1. K2AcBiSe4 (P2/m), Ba dopant on an Ac site, on 1 of 4 sublattice sites: PET-OMat-S (machine-learned potential) substitution energy 1.57 eV
2. Pt3Bi4Te2 (P31m), I dopant on a Te site, on 1 of 6 sublattice sites: DFT (PBEsol) substitution energy 0.18 eV